First-principles data

With PET-OMat-S (machine-learned potential), we obtain for HfTa3C4 in Pm-3m an E_form of -0.75 eV/atom.
With r2SCAN+rVV10, we obtain for PbGeF8 in C2/m an E_form of -2.28 eV/atom.
Calculations on Nb4Ni2B in Fd-3m with GGA-PBE yield an E_form of -0.23 eV/atom.
With GGA-PBE, we obtain for Tm2Ni3B2C4 in Cmmm an E_form of -0.21 eV/atom.
With DFT-LDA, we obtain for TaC in P-62m an E_form of -0.14 eV/atom. Measurements on TaC (Fm-3m) find a formation enthalpy of -146.4 kJ/mol (single crystal, 298 K).
Calculations on AuIn3 in I4/mmm with r2SCAN+rVV10 (remark: doubtful: it includes the strain energy of another functional's geometry) yield an E_form of -0.02 eV/atom.
Calculations on HfTi4CN4 in Imm2 with PET-MAD-S 1.6 (machine-learned potential) yield an E_form of -1.81 eV/atom.
With PET-OMat-S (machine-learned potential), we obtain for ordered Cd0.5Zn0.5Te in P-4m2 an E_form of -0.46 eV/atom.
Calculations on Fe3Co2Ni in P-3m1 with GGA-PBE (remark: doubtful: it includes the strain energy of another functional's geometry) yield an E_form of 0.00 eV/atom.
Calculations on Tl2CO3 in P6_3/mcm with GGA-PBE (remark: doubtful: it includes the strain energy of another functional's geometry) yield an E_form of -1.08 eV/atom. Experiment gives Tl2CO3 (C2/m) a formation enthalpy of -700 kJ/mol, or -1.209 eV/atom (298 K).
Calculations on cubic ScPb2TaO6 with GGA-PBE yield an E_form of -2.33 eV/atom.
Calculations on HfSi2C3 in P3m1 with PET-OMAD-S (machine-learned potential) (remark: doubtful: it includes the strain energy of another functional's geometry) yield an E_form of 0.38 eV/atom.